First-principles data

At the HSE level, a C vacancy with added 2 H near the interface of nitrided SiO2 on the polar faces of 4H-SiC (d = 3.8 Å into 4H-SiC, interface 1, 4H-SiC (0001) (Si face)/nitrided SiO2) (remark: one site in one model; not checked against measurements) shows a total detachment energy of 2 H to free atoms at unchanged charge state +2 of 4.79 eV, a total detachment energy of 2 H to free atoms at unchanged charge state +1 of 4.76 eV, a total detachment energy of 2 H to free atoms at unchanged charge state 0 of 4.76 eV, a total detachment energy of 2 H to free atoms at unchanged charge state -1 of 4.44 eV, a total detachment energy of 2 H to free atoms at unchanged charge state -2 of 4.00 eV and a binding energy (positive if bound) relative to 2 free H atoms (Fermi level at the VBM of 4H-SiC) of 4.79 eV.

At the r²SCAN level, the V_O + 2H defect close to the Si4O5N2/Si(001) interface (depth in a-Si4O5N2 = 4.7 Å, relative to interface 1) (remark: one site in one model; its depth differs with its charge; not checked against measurements) shows a total detachment energy of 2 H to free atoms at unchanged charge state 0 of 7.30 eV, a binding energy of 2 H atoms with respect to free atoms, positive for bound, Fermi level at the middle of the Si band gap of 7.30 eV and a binding energy relative to 2 free H atoms (positive if bound), Fermi level at the CBM of Si of 7.30 eV.

According to r²SCAN, an O vacancy plus 2 extra H atoms near the interface between (001)-oriented bixbyite In2O3 and an amorphous Al2O3 overlayer (depth in a-Al2O3 = 0.1 Å, relative to interface 1) (remark: one site in one model; includes a wider rearrangement of the stack; not checked against measurements) has a total detachment energy of 2 H to free atoms at unchanged charge state 0 of 3.26 eV.

According to HISS, the V_O + 2H defect close to the Al2O3/GaN(0001) interface (interface 1, GaN (0001) (Ga face)/amorphous Al2O3, d = 4.8 Å into the Al2O3) (remark: one site in one model; a lower state of another sort isn't counted; a lower structure may be missing; not checked against measurements) has a total detachment energy of 2 H to free atoms at unchanged charge state +2 of 6.09 eV and an Eb relative to 2 isolated H atoms (Eb > 0 if bound), EF at midgap of GaN of 6.09 eV.

At the r²SCAN level, V_O–2H complex near the interface of a-La2O3 on a-SiO2 (depth in a-La2O3 = 1.8 Å, relative to interface 1) (remark: one site in one model; a nearby site is lower; a lower state of another sort isn't counted; includes a wider rearrangement of the stack; not checked against measurements) shows a total detachment energy of 2 H to free atoms at unchanged charge state +1 of 5.61 eV.

According to r²SCAN, V_O–2H complex near the interface of a-La2O3 on a-HfO2 (depth in a-HfO2 = 0.5 Å, relative to interface 1) (remark: one site in one model; not checked against measurements) has a total detachment energy of 2 H to free atoms at unchanged charge state 0 of 6.79 eV, a total detachment energy of 2 H to free atoms at unchanged charge state -1 of 6.63 eV, a total detachment energy of 2 H to free atoms at unchanged charge state -2 of 6.86 eV and an E_bind(2 H) referenced to free atoms, positive for binding, at EF = EC of a-La2O3 of 6.85 eV.

At the r²SCAN level, V_Al–2H complex near the interface of a-Al2O3 on a-InGaZnO4 (depth in a-Al2O3 = 1.8 Å, relative to interface 1) (remark: one site in one model; includes a wider rearrangement of the stack; not checked against measurements) shows an energy released on binding 2 free H atoms, for EF at mid-gap of amorphous InGaZnO4 of 9.62 eV and an E_bind(2 H) referenced to free atoms, positive for binding, at EF = EC of a-InGaZnO4 of 8.11 eV.

At the HSE level, an O vacancy with added 2 H near the interface of amorphous HfO2 on amorphous InGa3Zn2O8 (1.4 Å into the amorphous InGa3Zn2O8 from interface 1) (remark: one site in one model; includes a wider rearrangement of the stack; a lower structure may be missing; the passivant doesn't stay bonded at the defect; not checked against measurements) shows a total detachment energy of 2 H to free atoms at unchanged charge state +2 of 4.28 eV, a passivation energy gain relative to 2 free H atoms (positive = bound), for the Fermi level at EV in a-InGa3Zn2O8 of 11.05 eV, an energy released on binding 2 free H atoms, for EF at mid-gap of amorphous InGa3Zn2O8 of 8.19 eV and an E_bind(2 H) referenced to free atoms, positive for binding, at EF = EC of a-InGa3Zn2O8 of 5.33 eV.

According to HSE, an O vacancy with added 2 H near the interface of orthorhombic Hf0.5Zr0.5O2(100) on amorphous SiO2 (1.8 Å into the orthorhombic Hf0.5Zr0.5O2 from interface 1) (remark: one site in one model; not checked against measurements) has a total detachment energy of 2 H to free atoms at unchanged charge state +1 of 3.69 eV, a total detachment energy of 2 H to free atoms at unchanged charge state 0 of 5.92 eV, a total detachment energy of 2 H to free atoms at unchanged charge state -1 of 6.05 eV, a total detachment energy of 2 H to free atoms at unchanged charge state -2 of 5.95 eV and a binding energy (positive if bound) relative to 2 free H atoms (Fermi level at the CBM of orthorhombic Hf0.5Zr0.5O2) of 5.95 eV.

According to HISS, the V_O + 2H defect close to the Al2SiO5/GaN(0001) interface (interface 1, GaN (0001) (Ga face)/amorphous Al2SiO5, d = 0.8 Å into the Al2SiO5) (remark: one site in one model; not checked against measurements) has a binding energy w.r.t. 2 gas-phase H atoms (positive when bound), Fermi level at the conduction band edge of GaN of 4.17 eV.

According to r²SCAN, an O vacancy with added 2 H near the interface of La-doped HfO2/SiO2 on Si(001) (0.2 Å into a-HfO2 from interface 2 (first SiO2-HfO2 interface)) (remark: one site in one model; includes a wider rearrangement of the stack; a lower structure may be missing; the passivant doesn't stay bonded at the defect; its depth differs with its charge; not checked against measurements) has a binding energy relative to 2 free H atoms (positive if bound), Fermi level at the VBM of Si of 4.43 eV.

According to HISS, an N vacancy with added 2 H near the interface of Al2O3 on Al0.25Ga0.75N(0001) (1.5 Å into the Al0.25Ga0.75N from interface 1, the Ga face, (0001), of Al0.25Ga0.75N against Al2O3) (remark: one site in one model; the defect moves or rebonds away from this site; includes a wider rearrangement of the stack; an unsure charge correction; its depth differs with its charge; not checked against measurements) has a total detachment energy of 2 H to free atoms at unchanged charge state +2 of 3.54 eV.

At the r²SCAN level, a Si vacancy with added 2 H near the interface of HfO2/SiO2 on Si0.75Ge0.25(001) strained to Si (3.1 Å beneath interface 1 in Si0.75Ge0.25, upper (001) Si0.75Ge0.25–SiO2 interface) (remark: one site in one model; the defect moves or rebonds away from this site; not checked against measurements) shows a total detachment energy of 2 H to free atoms at unchanged charge state -2 of 5.48 eV, an Eb relative to 2 isolated H atoms (Eb > 0 if bound), EF at midgap of Si0.75Ge0.25 of 6.21 eV and a binding energy w.r.t. 2 gas-phase H atoms (positive when bound), Fermi level at the conduction band edge of Si0.75Ge0.25 of 5.66 eV.

According to r²SCAN, V_In–2H complex near the interface of a-HfO2 on a-In2O3 (depth in a-In2O3 = 3.0 Å, relative to interface 1) (remark: one site in one model; includes a wider rearrangement of the stack; not checked against measurements) has an E_bind(2 H) referenced to free atoms, positive for binding, at EF = EC of a-In2O3 of 8.52 eV.

At the r²SCAN level, V_O–2H complex near the interface of a-HfO2 on a-Al2O3 (depth in a-Al2O3 = 0.1 Å, relative to interface 1) (remark: one site in one model; a lower structure may be missing; includes a wider rearrangement of the stack; not checked against measurements) shows a total detachment energy of 2 H to free atoms at unchanged charge state +2 of 4.53 eV.

At the r²SCAN level, an N vacancy with added 2 H near the interface of Si3N4 on the polar faces of GaN (1.5 Å into the amorphous Si3N4 from interface 1, the Ga face, (0001), of GaN against Si3N4) (remark: one site in one model; the defect moves or rebonds away from this site; the passivant doesn't stay bonded at the defect; not checked against measurements) shows an E_bind (positive = bound) referenced to 2 H atoms in vacuum, EF = EV of GaN of 6.86 eV.